Computed values

TaAg3 in Pm-3m by EAM (force field) → volume per atom 17.1 A^3/atom
ZnSiN2 in P3m1, +1% biaxial strain in the (10-10) plane by GLLB-SC → hole effective mass (harmonic mean over directions) 0.803 m_0
Ca₄S₃O in Pm-3m, #221 by LDA (remark: doubtful: it includes the strain energy of another functional's geometry) → mixing energy relative to CaS and CaO in the Fm-3m structure 191.6 meV per atom
HfNbSi2 in R-3m by PBEsol → electron-phonon resistivity at 300 K 50.4 μΩ·cm
epsilon-TiH2 in I4/mmm by PBEsol → unit-cell edge length a 3.178 Å, c lattice constant 4.133 Å, density 3.969 g/cm³, ⟨dNN⟩ 1.895 Å, average bond length from Ti to its 8 closest atoms 1.895 Å [measured: a = 4.44 Å (ε, face-centred tetragonal, face-centred tetragonal cell, cathodically formed hydride layer), density 3.9 g/cm³ (tetragonal)]
B2 cobalt aluminide in Pm-3m, #221 by AM05 → theoretical bandgap energy 0.00 eV [measured: band gap 0 eV (metallic, no gap)]
WTaN2 in P3m1 by PBE → electronic DOS in a window of about ±0.2 eV centered on the Fermi energy 0.753 states/eV per atom, mean magnitude of the group velocity on the Fermi surface 2.733 10⁵ m/s
CaCu₅ in P6/mmm, #191 by PET-OMAD-S (machine-learned potential) (remark: without LO-TO splitting) → highest Γ-point phonon frequency 261 cm^-1